lithium fluoride (LiF) [Pnma] by EOM-CCSD → mean photon energy of the F-centre absorption band by equation-of-motion CCSD 5.15 eV, EOM-CCSD excitation energy of the lowest F-center sub-band 4.89 eV, splitting of the F-center band components at the EOM-CCSD level 0.44 eV